Computed values

GGA-PBEsol predicts that Lu2Cu2SrPbS6 (space group Amm2, orthorhombic) (uniaxial [100] strain of +0.75%) has a mean atomic volume of 20.3 Å³ per atom.